Calculated properties

HSE06@PBE predicts that ordered ZrS1.8Se0.2 (space group P3m1) has a theoretical smallest direct gap of 2.066 eV. MACE-MPA-0 (machine-learned potential) predicts that Sr2MgReS6 (space group Fm-3m) (started as I4/mmm) has a volume of 22.4 Å³ per atom.